Simulation summary

hybrid DFT (HSE06) gives W on La's site in cubic La2O3 (Ia-3) (on the 24d site with 6 O neighbours at a mean 2.45 Å) a d_min(W–O), q = 0 of 1.89 Å, a W off-site displacement, q = 0 of 0.83 Å, a d_min(W–O), q = -1 of 1.95 Å, a W off-site displacement, q = -1 of 0.93 Å, a d_min(W–O), q = -2 of 1.96 Å and a W off-site displacement, q = -2 of 0.94 Å.

hybrid DFT (HSE06) predicts that interstitial tungsten in hafnon (HfSiO4) has a d_min(W–O), q = +4 of 1.77 Å.